Computed values

SrCuCrSe3 (Cmcm)
functional: DFT (r2SCAN)
electrons per atom (filled shells, Cu 3d): 9.7
band centre from the Fermi level (filled shells, Cu 3d): -2.37 eV
electrons per atom (filled shells, Cr 3d): 4.7
band centre from the Fermi level (filled shells, Cr 3d): -2.60 eV
electrons per atom (filled shells, Se 4p): 5.0
band centre from the Fermi level (filled shells, Se 4p): -3.33 eV

La6YAg5 (Cmmm, No. 65)
functional: DFT (r2SCAN)
electrons per atom (filled shells, La 5d): 2.3
band centre from the Fermi level (filled shells, La 5d): -1.46 eV
electrons per atom (filled shells, La 4f): 0.1
band centre from the Fermi level (filled shells, La 4f): -1.33 eV
electrons per atom (filled shells, Y 4d): 1.9
band centre from the Fermi level (filled shells, Y 4d): -1.00 eV

BaAu2GeSe2S2 (C2, No. 5)
functional: r2SCAN+rVV10
electrons per atom (filled shells, Ge 4p): 2.2
electrons per atom (filled shells, Se 4p): 4.7
band centre from the valence band top (filled shells, Se 4p): -3.35 eV
electrons per atom (filled shells, S 3p): 4.8
band centre from the valence band top (filled shells, S 3p): -3.62 eV

Mo3Zn3N (Fd-3m, No. 227)
functional: DFT (r2SCAN)
electrons per atom (filled shells, Mo 4d): 5.3
band centre from the Fermi level (filled shells, Mo 4d): -2.93 eV
electrons per atom (filled shells, Zn 3d): 9.9
band centre from the Fermi level (filled shells, Zn 3d): -7.97 eV
electrons per atom (filled shells, N 2p): 4.0
band centre from the Fermi level (filled shells, N 2p): -6.64 eV